Ca2Pt2Zn in C2/c; r2SCAN; 5d orbital population per Pt atom (occupied states): 9.4; occupied Pt 5d band center relative to the Fermi level: -3.17 eV; 3d orbital population per Zn atom (occupied states): 10; occupied Zn 3d band center relative to the Fermi level: -7.25 eV
MoWC<sub>2</sub> in #25; r2SCAN; 5d orbital population per W atom (occupied states): 4.6; occupied W 5d band center relative to the Fermi level: -3.84 eV; 4d orbital population per Mo atom (occupied states): 4.9; occupied Mo 4d band center relative to the Fermi level: -3.49 eV; 2p orbital population per C atom (occupied states): 3.3; occupied C 2p band center relative to the Fermi level: -3.99 eV
PbCdK<sub>2</sub> in #63; r2SCAN; 6p orbital population per Pb atom (occupied states): 3.9; barycentre of the filled part of the Pb 6p band referenced to the valence band edge E<sub>v</sub>: -1.10 eV
MgNaAsTe<sub>3</sub> in #11; r2SCAN+rVV10; 5p orbital population per Te atom (occupied states): 4.7; barycentre of the filled part of the Te 5p band referenced to the valence band edge E<sub>v</sub>: -1.91 eV